Relaxed structures from a DFT study of Zr on Au's site at the 1/2⟨110⟩ edge dislocation in Au (Fm-3m)

They can include metastable forms and reference structures, such as a clean host or a free molecule. Learned potentials proposed many of the starting structures, and made any amorphous part.

The defect in the dipole's cell (Au743Zr), relaxed in PBEsol with the first 506 atoms held:
744
Lattice="45.2454 0 0 0.075 28.1256 2.5003 0 0 10.0012" pbc="T T T"
Au 8.725 1.284 0.74
Au 23.876 1.319 0.722
Au 11.742 1.388 0.701
Au 14.77 1.437 0.68
Au 17.816 1.442 0.676
Au 20.855 1.407 0.688
Au 36.059 7.801 0.727
Au 38.954 7.782 0.73
Au 41.85 7.791 0.73
Au 44.748 7.834 0.726
Au 2.397 7.917 0.72
Au 30.279 7.947 0.721
Au 33.164 7.853 0.723
Au 5.265 8.04 0.729
Au 27.429 8.082 0.746
Au 2.692 1.002 0.824
Au 5.706 1.143 0.784
Au 8.085 8.195 0.786
Au 24.631 8.24 0.828
Au 10.857 8.327 0.906
Au 21.872 8.342 0.965
Au 19.122 8.338 1.106
Au 13.607 8.359 1.054
Au 16.362 8.323 1.15
Au 13.216 3.692 1.431
Au 16.287 3.703 1.404
Au 19.368 3.695 1.414
Au 7.133 3.493 1.539
Au 25.469 3.533 1.517
Au 10.166 3.622 1.484
Au 22.427 3.647 1.46
Au 1.121 3.234 1.616
Au 43.388 3.154 1.634
Au 4.117 3.352 1.584
Au 28.494 3.389 1.567
Au 40.397 10.148 1.553
Au 0.866 10.234 1.57
Au 34.683 10.187 1.561
Au 37.539 10.153 1.553
Au 43.256 10.17 1.56
Au 3.706 10.35 1.588
Au 31.834 10.263 1.575
Au 29.002 10.393 1.602
Au 6.524 10.511 1.628
Au 26.188 10.561 1.65
Au 9.333 10.673 1.691
Au 23.378 10.706 1.72
Au 3.58 17.543 1.659
Au 6.395 17.71 1.705
Au 9.23 17.838 1.727
Au 12.082 17.915 1.736
Au 14.941 17.947 1.742
Au 17.8 17.95 1.741
Au 20.657 17.926 1.733
Au 23.508 17.863 1.718
Au 12.148 10.764 1.77
Au 14.959 10.774 1.836
Au 17.758 10.766 1.849
Au 20.563 10.766 1.799
Au 14.734 5.961 2.128
Au 17.836 5.956 2.11
Au 11.62 5.932 2.216
Au 20.948 5.943 2.174
Au 27.104 5.74 2.337
Au 8.536 5.837 2.303
Au 24.056 5.868 2.272
Au 38.944 5.437 2.425
Au 33.065 5.519 2.405
Au 41.877 5.451 2.424
Au 44.818 5.5 2.414
Au 2.53 5.586 2.391
Au 30.101 5.614 2.378
Au 5.511 5.705 2.356
Au 44.653 12.575 2.41
Au 2.242 12.672 2.435
Au 22.379 27.209 2.439
Au 13.37 27.258 2.431
Au 16.373 27.289 2.425
Au 19.377 27.273 2.427
Au 5.064 12.825 2.466
Au 27.656 12.873 2.475
Au 7.881 12.995 2.504
Au 24.837 13.035 2.514
Au 10.707 13.117 2.546
Au 2.024 19.863 2.49
Au 4.35 26.916 2.527
Au 7.366 27.061 2.485
Au 25.385 27.099 2.469
Au 10.372 27.181 2.451
Au 22.01 13.134 2.558
Au 13.537 13.169 2.586
Au 16.361 13.175 2.608
Au 19.182 13.169 2.596
Au 4.832 20.02 2.564
Au 7.691 20.152 2.58
Au 10.581 20.245 2.574
Au 13.479 20.298 2.568
Au 16.376 20.317 2.565
Au 19.271 20.307 2.564
Au 22.166 20.265 2.566
Au 1.331 26.782 2.569
Au 10.233 1.343 3.22
Au 25.387 1.255 3.243
Au 13.253 1.419 3.188
Au 16.292 1.444 3.176
Au 19.338 1.43 3.18
Au 22.366 1.37 3.203
Au 34.611 7.822 3.225
Au 37.507 7.788 3.229
Au 40.402 7.783 3.231
Au 43.299 7.808 3.229
Au 0.952 7.87 3.223
Au 31.719 7.895 3.221
Au 3.836 7.973 3.221
Au 28.848 8.009 3.228
Au 6.682 8.115 3.25
Au 1.189 0.941 3.341
Au 4.198 1.07 3.305
Au 7.216 1.216 3.263
Au 26.023 8.162 3.279
Au 9.475 8.27 3.34
Au 0.808 15.003 3.265
Au 3.63 15.142 3.306
Au 6.448 15.313 3.343
Au 26.282 15.355 3.34
Au 23.248 8.304 3.393
Au 9.273 15.454 3.371
Au 12.109 15.536 3.394
Au 20.619 15.545 3.396
Au 23.454 15.48 3.37
Au 14.947 15.566 3.411
Au 17.783 15.567 3.412
Au 6.047 22.423 3.434
Au 9.021 22.534 3.402
Au 11.973 22.612 3.381
Au 20.78 22.63 3.375
Au 23.728 22.563 3.391
Au 14.911 22.654 3.371
Au 17.844 22.66 3.369
Au 12.233 8.358 3.48
Au 20.498 8.352 3.541
Au 3.036 22.29 3.481
Au 14.983 8.34 3.616
Au 17.743 8.322 3.647
Au 14.748 3.701 3.913
Au 17.829 3.701 3.905
Au 20.9 3.68 3.934
Au 26.984 3.461 4.044
Au 8.648 3.562 4.013
Au 23.95 3.597 3.988
Au 11.689 3.666 3.956
Au 44.876 3.189 4.128
Au 2.616 3.289 4.102
Au 5.622 3.421 4.063
Au 38.968 10.148 4.053
Au 33.257 10.219 4.068
Au 36.11 10.166 4.057
Au 41.827 10.155 4.056
Au 44.685 10.196 4.064
Au 2.288 10.285 4.078
Au 30.415 10.321 4.086
Au 5.117 10.426 4.105
Au 27.593 10.475 4.123
Au 2.176 17.46 4.127
Au 7.929 10.596 4.157
Au 24.784 10.642 4.183
Au 10.74 10.73 4.23
Au 4.986 17.629 4.186
Au 7.81 17.78 4.218
Au 24.928 17.812 4.209
Au 10.655 17.883 4.233
Au 13.511 17.936 4.24
Au 19.228 17.942 4.238
Au 22.084 17.901 4.227
Au 16.371 17.952 4.243
Au 4.433 24.638 4.248
Au 7.445 24.777 4.207
Au 10.434 24.886 4.177
Au 22.317 24.912 4.167
Au 13.409 24.956 4.161
Au 16.376 24.985 4.156
Au 19.343 24.97 4.157
Au 21.971 10.748 4.261
Au 13.555 10.776 4.307
Au 19.159 10.769 4.331
Au 16.359 10.767 4.351
Au 16.286 5.958 4.608
Au 19.389 5.955 4.633
Au 22.508 5.913 4.725
Au 13.179 5.955 4.667
Au 7.017 5.772 4.833
Au 25.588 5.808 4.809
Au 10.07 5.893 4.764
Au 37.477 5.444 4.924
Au 40.41 5.44 4.926
Au 1.049 5.539 4.904
Au 34.539 5.485 4.914
Au 43.346 5.471 4.921
Au 4.016 5.642 4.875
Au 31.586 5.562 4.893
Au 28.608 5.674 4.86
Au 43.234 12.549 4.899
Au 0.826 12.616 4.923
Au 11.871 27.226 4.939
Au 20.878 27.247 4.931
Au 14.871 27.28 4.927
Au 17.875 27.287 4.926
Au 3.654 12.743 4.95
Au 29.065 12.788 4.957
Au 6.472 12.912 4.985
Au 26.247 12.959 4.994
Au 9.293 13.065 5.025
Au 23.424 13.094 5.036
Au 3.421 19.942 5.036
Au 2.84 26.845 5.049
Au 5.859 26.99 5.006
Au 8.871 27.126 4.967
Au 23.88 27.16 4.952
Au 12.122 13.151 5.067
Au 14.95 13.175 5.101
Au 17.771 13.173 5.106
Au 20.595 13.158 5.079
Au 6.256 20.09 5.077
Au 9.134 20.204 5.078
Au 23.612 20.23 5.068
Au 12.03 20.277 5.071
Au 14.928 20.312 5.066
Au 17.823 20.316 5.064
Au 20.719 20.291 5.065
Au 8.725 1.284 5.741
Au 23.876 1.319 5.722
Au 11.742 1.388 5.702
Au 14.77 1.437 5.68
Au 17.816 1.442 5.676
Au 20.855 1.407 5.689
Au 36.059 7.801 5.728
Au 38.954 7.782 5.73
Au 41.85 7.791 5.731
Au 44.748 7.834 5.727
Au 2.397 7.917 5.721
Au 30.279 7.947 5.722
Au 33.164 7.853 5.723
Au 5.265 8.04 5.729
Au 27.429 8.082 5.746
Au 2.692 1.002 5.825
Au 5.706 1.143 5.785
Au 8.085 8.195 5.787
Au 24.631 8.24 5.829
Au 2.22 15.065 5.786
Au 5.039 15.228 5.826
Au 10.857 8.327 5.907
Au 7.859 15.39 5.858
Au 24.869 15.425 5.856
Au 10.69 15.503 5.884
Au 22.037 15.52 5.884
Au 13.528 15.556 5.904
Au 16.365 15.569 5.914
Au 19.2 15.56 5.907
Au 7.538 22.482 5.917
Au 10.499 22.578 5.89
Au 13.443 22.638 5.875
Au 19.311 22.649 5.871
Au 22.252 22.601 5.881
Au 16.378 22.661 5.87
Au 21.872 8.342 5.966
Au 4.548 22.358 5.955
Au 19.122 8.338 6.106
Au 13.607 8.359 6.054
Au 16.362 8.323 6.15
Au 13.216 3.692 6.431
Au 16.287 3.703 6.404
Au 19.368 3.695 6.415
Au 7.133 3.493 6.54
Au 25.469 3.533 6.517
Au 10.166 3.622 6.485
Au 22.427 3.648 6.46
Au 1.121 3.234 6.617
Au 43.388 3.154 6.635
Au 4.117 3.352 6.585
Au 28.494 3.389 6.568
Au 40.397 10.148 6.554
Au 0.866 10.234 6.57
Au 34.683 10.187 6.562
Au 37.539 10.153 6.554
Au 43.256 10.17 6.56
Au 3.706 10.35 6.589
Au 31.834 10.263 6.576
Au 29.002 10.393 6.602
Au 6.524 10.511 6.628
Au 26.188 10.561 6.65
Au 9.333 10.673 6.692
Au 23.378 10.706 6.721
Au 3.58 17.543 6.66
Au 6.395 17.71 6.705
Au 9.23 17.838 6.727
Au 12.082 17.915 6.737
Au 14.941 17.947 6.742
Au 17.8 17.95 6.742
Au 20.657 17.926 6.733
Au 23.508 17.863 6.719
Au 5.942 24.71 6.727
Au 8.942 24.836 6.69
Au 11.923 24.926 6.667
Au 20.829 24.947 6.661
Au 23.809 24.867 6.678
Au 14.893 24.976 6.658
Au 17.859 24.983 6.656
Au 12.148 10.764 6.77
Au 14.959 10.774 6.837
Au 17.758 10.766 6.85
Au 20.563 10.766 6.8
Au 2.92 24.567 6.774
Au 14.734 5.961 7.129
Au 17.836 5.956 7.11
Au 11.62 5.933 7.217
Au 20.948 5.943 7.175
Au 27.104 5.74 7.338
Au 8.536 5.837 7.304
Au 24.056 5.868 7.272
Au 38.944 5.437 7.426
Au 33.065 5.519 7.405
Au 41.877 5.451 7.425
Au 44.818 5.5 7.414
Au 2.53 5.586 7.392
Au 30.101 5.614 7.378
Au 5.511 5.705 7.356
Au 44.653 12.575 7.411
Au 2.242 12.672 7.436
Au 22.379 27.209 7.44
Au 13.37 27.258 7.432
Au 16.373 27.289 7.426
Au 19.377 27.273 7.427
Au 5.064 12.825 7.467
Au 27.656 12.873 7.475
Au 7.881 12.995 7.505
Au 24.837 13.035 7.515
Au 10.707 13.117 7.547
Au 2.024 19.863 7.491
Au 4.35 26.916 7.527
Au 7.366 27.061 7.486
Au 25.385 27.099 7.47
Au 10.372 27.181 7.452
Au 22.01 13.134 7.559
Au 13.537 13.169 7.587
Au 16.361 13.175 7.608
Au 19.182 13.169 7.597
Au 4.832 20.02 7.564
Au 7.691 20.152 7.581
Au 10.581 20.245 7.575
Au 13.479 20.298 7.568
Au 16.376 20.317 7.565
Au 19.271 20.307 7.565
Au 22.166 20.265 7.567
Au 1.331 26.782 7.57
Au 10.233 1.343 8.22
Au 25.387 1.255 8.244
Au 13.253 1.419 8.188
Au 16.292 1.444 8.177
Au 19.338 1.43 8.18
Au 22.366 1.37 8.203
Au 34.611 7.822 8.226
Au 37.507 7.788 8.23
Au 40.402 7.783 8.231
Au 43.299 7.808 8.229
Au 0.952 7.87 8.224
Au 31.719 7.895 8.221
Au 3.836 7.973 8.222
Au 28.848 8.009 8.229
Au 1.189 0.941 8.341
Au 4.198 1.07 8.306
Au 7.216 1.216 8.263
Au 6.682 8.115 8.25
Au 26.023 8.162 8.279
Au 9.475 8.27 8.34
Au 0.808 15.003 8.265
Au 3.63 15.142 8.307
Au 6.448 15.313 8.344
Au 26.282 15.355 8.34
Au 23.248 8.304 8.393
Au 9.273 15.454 8.372
Au 12.109 15.536 8.395
Au 20.619 15.545 8.397
Au 23.454 15.48 8.37
Au 14.947 15.566 8.411
Au 17.783 15.567 8.413
Au 6.047 22.423 8.435
Au 9.021 22.534 8.402
Au 11.973 22.612 8.381
Au 20.78 22.63 8.375
Au 23.728 22.563 8.391
Au 14.911 22.654 8.372
Au 17.844 22.66 8.37
Au 12.233 8.358 8.481
Au 20.498 8.352 8.541
Au 3.036 22.29 8.481
Au 14.983 8.34 8.616
Au 17.743 8.322 8.647
Au 14.749 3.701 8.913
Au 17.829 3.701 8.905
Au 20.9 3.68 8.934
Au 26.984 3.461 9.044
Au 8.648 3.562 9.013
Au 23.95 3.597 8.989
Au 11.689 3.666 8.957
Au 44.876 3.189 9.128
Au 2.616 3.289 9.102
Au 5.622 3.421 9.064
Au 38.968 10.148 9.053
Au 33.257 10.219 9.068
Au 36.11 10.166 9.057
Au 41.827 10.155 9.056
Au 44.685 10.196 9.065
Au 2.288 10.285 9.078
Au 30.415 10.321 9.087
Au 5.117 10.426 9.106
Au 27.593 10.475 9.123
Au 2.176 17.46 9.128
Au 7.928 10.596 9.157
Au 24.784 10.642 9.183
Au 10.74 10.73 9.23
Au 4.986 17.629 9.186
Au 7.81 17.78 9.219
Au 24.928 17.812 9.209
Au 10.655 17.883 9.233
Au 13.511 17.936 9.24
Au 19.228 17.942 9.238
Au 22.084 17.901 9.227
Au 16.371 17.952 9.243
Au 4.433 24.638 9.249
Au 7.445 24.777 9.207
Au 10.434 24.886 9.177
Au 22.317 24.912 9.168
Au 13.409 24.956 9.161
Au 16.376 24.985 9.156
Au 19.343 24.97 9.158
Au 21.971 10.748 9.261
Au 13.555 10.776 9.308
Au 19.159 10.769 9.332
Au 16.359 10.767 9.352
Au 16.286 5.958 9.609
Au 19.389 5.955 9.633
Au 22.508 5.913 9.726
Au 13.179 5.955 9.667
Au 7.017 5.772 9.833
Au 25.588 5.808 9.81
Au 10.07 5.893 9.765
Au 37.477 5.444 9.924
Au 40.41 5.44 9.926
Au 1.049 5.539 9.905
Au 34.539 5.485 9.914
Au 43.346 5.471 9.921
Au 4.016 5.642 9.875
Au 31.586 5.562 9.893
Au 28.608 5.674 9.86
Au 43.234 12.549 9.9
Au 0.826 12.616 9.923
Au 11.871 27.226 9.94
Au 20.878 27.247 9.932
Au 14.871 27.28 9.928
Au 17.875 27.287 9.926
Au 3.654 12.743 9.951
Au 29.065 12.788 9.958
Au 6.472 12.912 9.985
Au 26.247 12.959 9.995
Au 9.293 13.065 10.026
Au 23.424 13.094 10.037
Au 3.421 19.942 10.036
Au 2.84 26.845 10.049
Au 5.859 26.99 10.006
Au 8.871 27.126 9.967
Au 23.88 27.16 9.953
Au 12.122 13.151 10.068
Au 14.95 13.175 10.101
Au 17.771 13.173 10.107
Au 20.595 13.158 10.08
Au 6.256 20.09 10.078
Au 9.134 20.204 10.079
Au 23.612 20.23 10.069
Au 12.03 20.277 10.071
Au 14.928 20.312 10.066
Au 17.823 20.316 10.065
Au 20.719 20.291 10.066
Au 2.22 15.065 10.787
Au 5.039 15.228 10.826
Au 7.859 15.39 10.859
Au 24.869 15.425 10.856
Au 10.69 15.503 10.884
Au 22.037 15.52 10.884
Au 13.528 15.556 10.905
Au 16.365 15.569 10.915
Au 19.2 15.56 10.907
Au 7.538 22.482 10.917
Au 10.499 22.578 10.89
Au 13.443 22.638 10.875
Au 19.311 22.649 10.872
Au 22.252 22.601 10.882
Au 16.378 22.661 10.87
Au 4.548 22.358 10.956
Au 5.941 24.71 11.727
Au 8.942 24.836 11.691
Au 11.923 24.926 11.668
Au 20.829 24.947 11.661
Au 23.809 24.867 11.679
Au 14.893 24.976 11.658
Au 17.859 24.983 11.656
Au 2.92 24.567 11.774
Au 32.928 0.918 0.846
Au 29.917 1.038 0.809
Au 26.897 1.184 0.767
Au 35.93 0.844 0.859
Au 38.933 0.81 0.87
Au 41.935 0.826 0.864
Au 44.934 0.892 0.854
Au 37.454 3.123 1.636
Au 40.421 3.117 1.637
Au 34.484 3.172 1.627
Au 31.499 3.262 1.603
Au 0.771 17.393 1.589
Au 31.978 17.435 1.596
Au 29.163 17.584 1.656
Au 26.346 17.747 1.697
Au 39.011 19.767 2.121
Au 36.261 19.721 2.181
Au 41.761 19.744 2.208
Au 36.01 5.464 2.417
Au 36.144 12.544 2.392
Au 38.98 12.527 2.382
Au 41.817 12.533 2.388
Au 33.307 12.598 2.414
Au 30.475 12.709 2.44
Au 33.517 19.79 2.373
Au 44.508 19.75 2.356
Au 30.736 19.898 2.492
Au 28.401 26.957 2.512
Au 27.917 20.057 2.557
Au 25.055 20.182 2.57
Au 34.445 26.712 2.597
Au 37.484 26.663 2.614
Au 40.52 26.654 2.615
Au 43.559 26.692 2.6
Au 31.427 26.815 2.563
Au 34.751 14.944 3.226
Au 37.579 14.921 3.194
Au 40.4 14.918 3.188
Au 43.224 14.936 3.221
Au 31.41 0.988 3.335
Au 28.407 1.11 3.291
Au 31.919 15.031 3.263
Au 29.1 15.186 3.306
Au 37.435 0.823 3.366
Au 40.447 0.827 3.372
Au 34.425 0.877 3.356
Au 43.435 0.853 3.362
Au 26.698 22.459 3.422
Au 29.704 22.327 3.475
Zr 35.879 22.1 3.632
Au 42.103 22.139 3.645
Au 32.829 22.222 3.562
Au 45.216 22.182 3.551
Au 38.929 22.142 3.662
Au 38.993 17.33 3.942
Au 36.192 17.318 3.979
Au 41.792 17.323 3.97
Au 44.608 17.347 4.048
Au 35.97 3.149 4.128
Au 38.938 3.116 4.138
Au 41.91 3.136 4.14
Au 32.994 3.213 4.117
Au 29.994 3.327 4.091
Au 33.377 17.358 4.057
Au 30.566 17.497 4.126
Au 27.755 17.67 4.18
Au 28.314 24.678 4.237
Au 25.304 24.813 4.193
Au 1.406 24.503 4.299
Au 31.347 24.539 4.295
Au 34.408 24.444 4.354
Au 37.432 24.397 4.384
Au 40.527 24.392 4.379
Au 43.606 24.416 4.35
Au 37.589 19.783 4.641
Au 40.363 19.771 4.649
Au 34.853 19.725 4.816
Au 43.124 19.737 4.776
Au 37.562 12.533 4.885
Au 40.398 12.531 4.883
Au 31.889 12.646 4.927
Au 34.725 12.563 4.903
Au 0.635 19.796 4.929
Au 32.101 19.818 4.937
Au 29.325 19.981 5.031
Au 29.91 26.886 5.037
Au 26.893 27.029 4.99
Au 26.49 20.125 5.068
Au 35.963 26.697 5.11
Au 39.016 26.668 5.123
Au 42.043 26.668 5.108
Au 45.067 26.729 5.087
Au 32.918 26.776 5.088
Au 36.165 14.93 5.708
Au 38.987 14.922 5.687
Au 41.808 14.927 5.701
Au 33.334 14.976 5.746
Au 44.639 14.96 5.743
Au 32.924 0.921 5.846
Au 29.916 1.038 5.816
Au 26.897 1.184 5.768
Au 30.51 15.103 5.787
Au 27.692 15.273 5.825
Au 35.929 0.849 5.853
Au 38.935 0.813 5.868
Au 41.937 0.828 5.87
Au 44.934 0.891 5.854
Au 28.191 22.396 5.948
Au 25.21 22.515 5.905
Au 1.514 22.229 6.012
Au 31.219 22.262 5.989
Au 40.556 22.139 6.147
Au 43.669 22.15 6.1
Au 34.329 22.171 6.096
Au 37.421 22.149 6.172
Au 40.39 17.331 6.446
Au 34.781 17.317 6.529
Au 37.594 17.325 6.453
Au 43.199 17.325 6.504
Au 37.454 3.122 6.638
Au 40.421 3.119 6.64
Au 34.484 3.171 6.628
Au 31.499 3.264 6.606
Au 0.77 17.393 6.59
Au 31.972 17.422 6.595
Au 29.163 17.585 6.656
Au 26.345 17.746 6.697
Au 26.807 24.749 6.714
Au 32.856 24.48 6.819
Au 45.13 24.451 6.826
Au 29.824 24.607 6.765
Au 35.917 24.421 6.878
Au 39.006 24.399 6.885
Au 42.076 24.398 6.867
Au 38.995 19.785 7.121
Au 36.239 19.74 7.223
Au 41.754 19.748 7.201
Au 36.01 5.462 7.419
Au 36.144 12.545 7.391
Au 38.98 12.529 7.381
Au 41.816 12.537 7.389
Au 33.306 12.597 7.414
Au 30.476 12.711 7.443
Au 44.503 19.75 7.357
Au 33.48 19.778 7.372
Au 30.721 19.904 7.496
Au 28.401 26.958 7.516
Au 27.913 20.057 7.559
Au 25.054 20.183 7.57
Au 34.441 26.717 7.595
Au 37.482 26.666 7.613
Au 40.531 26.66 7.616
Au 43.557 26.691 7.602
Au 31.419 26.818 7.562
Au 34.75 14.94 8.233
Au 37.577 14.92 8.196
Au 40.397 14.925 8.189
Au 43.224 14.936 8.22
Au 31.425 0.973 8.332
Au 28.408 1.109 8.291
Au 31.922 15.034 8.269
Au 29.101 15.186 8.307
Au 37.429 0.817 8.365
Au 40.432 0.812 8.369
Au 34.431 0.871 8.355
Au 43.435 0.853 8.363
Au 26.697 22.46 8.426
Au 29.704 22.33 8.47
Au 35.879 22.146 8.635
Au 42.107 22.137 8.639
Au 32.74 22.211 8.553
Au 45.217 22.181 8.554
Au 39.029 22.143 8.675
Au 38.997 17.333 8.938
Au 36.195 17.324 8.982
Au 41.797 17.322 8.968
Au 44.609 17.347 9.048
Au 35.97 3.143 9.132
Au 38.936 3.112 9.139
Au 41.904 3.13 9.138
Au 32.995 3.21 9.118
Au 30 3.321 9.089
Au 33.377 17.369 9.059
Au 30.566 17.501 9.128
Au 27.756 17.67 9.18
Au 28.314 24.68 9.239
Au 25.305 24.813 9.195
Au 34.39 24.438 9.342
Au 1.404 24.502 9.3
Au 31.341 24.537 9.294
Au 37.457 24.396 9.375
Au 40.546 24.395 9.382
Au 43.604 24.416 9.352
Au 37.628 19.769 9.642
Au 40.386 19.77 9.647
Au 34.864 19.739 9.778
Au 43.133 19.736 9.78
Au 37.561 12.529 9.885
Au 40.401 12.524 9.88
Au 31.888 12.645 9.928
Au 34.723 12.56 9.905
Au 0.64 19.794 9.929
Au 32.113 19.829 9.944
Au 29.328 19.982 10.036
Au 29.914 26.883 10.041
Au 26.891 27.03 9.992
Au 26.49 20.125 10.069
Au 35.961 26.687 10.096
Au 38.998 26.654 10.113
Au 42.044 26.668 10.114
Au 45.069 26.729 10.088
Au 32.938 26.759 10.079
Au 36.164 14.925 10.707
Au 38.996 14.905 10.683
Au 41.813 14.925 10.702
Au 33.331 14.981 10.747
Au 44.64 14.96 10.743
Au 30.509 15.108 10.788
Au 27.692 15.272 10.824
Au 28.197 22.396 10.944
Au 25.21 22.515 10.907
Au 1.513 22.229 11.013
Au 31.224 22.263 11.025
Au 34.353 22.178 11.091
Au 43.663 22.151 11.1
Au 37.414 22.138 11.153
Au 40.56 22.133 11.185
Au 37.607 17.293 11.445
Au 40.396 17.323 11.447
Au 34.788 17.325 11.516
Au 43.203 17.323 11.508
Au 26.809 24.748 11.716
Au 32.855 24.482 11.812
Au 45.129 24.451 11.826
Au 29.83 24.606 11.768
Au 35.924 24.408 11.891
Au 39.005 24.392 11.871
Au 42.073 24.399 11.875
